Calculated properties

At the MACE-MPA-0 (machine-learned potential) level, selenium-site phosphorus in WSSe (P-6m2) (1 in every 8 substituted) (remark: doubtful: it includes the strain energy of another functional's geometry) shows a substitution energy E_sub of 0.94 eV.
According to SevenNet-l3i5 (machine-learned potential), gallium-site lead (site 2 of 2) in InGaAlAs3 (Cm) (1 in every 6 substituted) has a substitution energy E_sub of 1.02 eV.
According to DFT (PBEsol), indium-site aluminum in ordered Sc0.5In0.5ZrN2 (R3m) (1 in every 4 substituted) has a substitution energy E_sub of -2.32 eV.
According to r2SCAN meta-GGA, carbon-site phosphorus (next to 6 Nb) in TiNb3Al2C2 (P3m1) (1 in every 8 substituted) (remark: doubtful) has a substitution energy E_sub of 1.84 eV.
At the DFT (PBEsol) level, phosphorus-site silicon in In3P2As (P-3m1) (1 in every 8 substituted) shows a substitution energy E_sub of 0.99 eV.
At the DFT (PBEsol) level, tantalum-site niobium in TaMo3N4 (P-6m2) (1 in every 4 substituted) shows a substitution energy E_sub of -0.07 eV.
According to r2SCAN meta-GGA, K substituting for Sr in SrCu4As2 (R-3m) (1 in 4) has a substitution energy E_sub of 1.42 eV.
At the r2SCAN meta-GGA level, As substituting for Si (next to 1 Co and 3 Ni) in Co2NiSi6 (P-3m1) (1 in 24) shows a substitution energy E_sub of 1.03 eV.
At the DFT (PBEsol) level, silicon-site germanium (10-fold site) in CoNiSi4 (R-3m) (1 in every 16 substituted) shows a substitution energy E_sub of 0.75 eV.
According to PBE+D3(BJ), selenium-site tellurium (site 1 of 2) in ordered In0.75Ga0.25Se0.5S0.5 (P3m1) (1 in every 8 substituted) has a substitution energy E_sub of 0.67 eV.
At the DFT (PBE) level, silicon-site germanium in Cu2HgSiSe4 (I-4) (1 in every 4 substituted) shows a substitution energy E_sub of 0.28 eV.
According to optB88-vdW, hafnium-site indium (next to 6 S) in ordered HfS1.5Se0.5 (P3m1) (1 in every 8 substituted) has a substitution energy E_sub of 4.61 eV.
At the r2SCAN meta-GGA level, Ti substituting for Cr in NbCrN (P4/nmm) (1 in 8) shows a substitution energy E_sub of -0.76 eV.
According to PBE+D4, sulfur-site chlorine (site 1 of 2) in ordered AlTe0.25Se0.25S0.5 (P3m1) (1 in every 8 substituted) (remark: doubtful: it includes the strain energy of another functional's geometry) has a substitution energy E_sub of 0.93 eV.
At the DFT (PBE) level, hafnium-site zirconium in HfSnO4 (I41/amd) (1 in every 4 substituted) shows a substitution energy E_sub of 0.11 eV.
At the r2SCAN meta-GGA level, Cl substituting for N in Nb2CN (Imm2) (1 in 8) (remark: doubtful) shows a substitution energy E_sub of 2.18 eV.
At the DFT (PBEsol) level, Zn substituting for Co in B20 CoSi (P213) (1 in 16) shows a substitution energy E_sub of 2.70 eV.
According to r2SCAN meta-GGA, gallium-site aluminum (site 2 of 2) in InGa2N3 (P63mc) (1 in every 12 substituted) has a substitution energy E_sub of -1.87 eV.
At the DFT (PBE) level, Sc substituting for Ti in TiNbSiGe (Cm) (1 in 8) shows a substitution energy E_sub of 0.00 eV.
According to MACE-MPA-0 (machine-learned potential), nitrogen-site sulfur (next to 1 Ge and 3 Si) in GeSi2N4 (Imma) (1 in every 16 substituted) has a substitution energy E_sub of 3.52 eV.
According to DFT (PBEsol), titanium-site hafnium in VTiCN (R3m) (1 in every 7 substituted) has a substitution energy E_sub of 0.39 eV.
According to DFT (PBEsol), aluminum-site silicon in PtCuAl4 (I422) (1 in every 16 substituted) has a substitution energy E_sub of 0.31 eV.
According to DFT (PBEsol), Ca substituting for Sc in InScN2 (P4/mmm) (1 in 8) has a substitution energy E_sub of 2.63 eV.
According to PET-MAD-S 1.6 (machine-learned potential), aluminum-site tin in gahnite (zinc aluminate) (1 in every 8 substituted) has a substitution energy E_sub of 6.09 eV.
According to DFT (PBE), carbon-site phosphorus in TaNbC (C2/m) (doped at 1 in 8, biaxially strained by +1.5% in the (11-20) plane) (remark: doubtful) has a substitution energy E_sub of 1.39 eV.
At the DFT (PBE) level, niobium-site zirconium in rhombohedral potassium niobate (R3m) (1 in every 7 substituted) shows a substitution energy E_sub of 0.38 eV.
According to DFT (PBE), Sn substituting for As in KCu4As2 (R-3m) (1 in 8) has a substitution energy E_sub of 0.61 eV.
According to revTPSS, palladium-site silver in FePdSi4 (R-3m) (1 in every 4 substituted) (remark: doubtful: it includes the strain energy of another functional's geometry) has a substitution energy E_sub of 2.01 eV.
According to PET-OMat-S+D3(BJ) (machine-learned potential), Sb substituting for Ge (site 3 of 5) in SiGe5N8 (Pm) (1 in 10) has a substitution energy E_sub of 3.09 eV.
At the DFT (PBEsol) level, zirconium-site niobium in ordered PbZr0.5Ti0.5O3 (P4mm) (1 in every 4 substituted) shows a substitution energy E_sub of 2.02 eV.
According to SevenNet-l3i5 (machine-learned potential), oxygen-site sulfur in hexagonal lithium peroxide (1 in every 16 substituted) has a substitution energy E_sub of 1.43 eV.
According to SevenNet-l3i5 (machine-learned potential), titanium-site scandium (next to 10 Pd and 4 Ti) in Ti3Pd5 (P4/mmm) (1 in every 12 substituted) has a substitution energy E_sub of -0.68 eV.